{"compound": "Cr2NF2Cl", "space_group": "Pmmm", "method": "PBEsol", "ρ [g/cc]": 4.371, "mean nearest-neighbour distance [Å]": 2.012, "cell parameter a [Å]": 2.934, "lattice parameter b [Å]": 3.808, "unit-cell parameter c [Å]": 6.509, "mean distance d_avg of the 4 nearest atoms from the Cr site [Å]": 1.913}
{"compound": "TiSi2", "space_group": "I4/mmm", "method": "PBEsol", "ρ [g/cc]": 4.130, "mean nearest-neighbour distance [Å]": 2.615, "cell parameter a [Å]": 3.176, "unit-cell parameter c [Å]": 8.296, "mean distance d_avg of the 12 nearest atoms from the Si site [Å]": 2.745, "experiment": "TiSi2 (Fddd): density 4.13 g/cm³ (pycnometry)"}